First-principles data

Calculations on Ag2P2TeS5 (space group Cm) with r²SCAN (remark: doubtful: it includes the strain energy of another functional's geometry) yield an energy of mixing from AgPS3 and AgPTe3 in the C2/m structure of 8.290 meV/atom.